compound	symmetry	case	method	remark	electrical resistivity at 300 K [μΩ-cm]
Ni₂Sc₂Si	Immm	-	PBEsol	-	32.4
TaHfB₂	Amm2	-	PBEsol	-	12.4
Sr2IrPtN2	Pmmm	-	PBEsol	-	4.1
Ir₃Ru	Pmmm	-	r2SCAN	-	6.3
Ti₂NAs	P6₃/mmc	-	r2SCAN	-	26.5
Ga₄Pt₃Ca	P4/mmm	using the SrPt₃Ga₄ cell parameters	r2SCAN	-	19.5
Ti2C	R-3m	-	PBEsol	-	24.0
PtCo₃Si₄	R3	-	r2SCAN	-	44.7
Ir3Si	I4/mcm	-	PBEsol	-	77.5
AgInSn	P42/mmc	-	r2SCAN	-	14.2
Cu₂YMgSi₂	P3̄m1	-	r2SCAN	-	22.6
Al₃Ru₄Ta	Pmmm	-	PBEsol	-	12.7
BaZnCd	C2/m	on the lattice of BaZnIn	PBEsol	-	71.4
PtBaP₂	P2/m	-	PBEsol	doubtful	43.0
WTi₃N₂	Imm2	-	r2SCAN	-	76.5
In₂CuPtTi₂	P6̄m2	-	PBEsol	-	40.5
GaZn₂Pt	P6₃/mmc	-	PBEsol	-	13.1
Nb₂V	P3̄m1	-	r2SCAN	-	38.7
TaMoCuPt	Pmmm	-	PBEsol	-	24.1
LaIrSiC	P4/nmm	-	PBEsol	-	28.4
CuPdScY	Amm2	-	r2SCAN	-	28.6
Ru₂CaC₂	Fddd	-	PBEsol	-	30.8
MoN	R3m	-	r2SCAN	-	23.2
IrLaCa	I4mm	using the CaLaNi cell parameters	PBEsol	-	32.0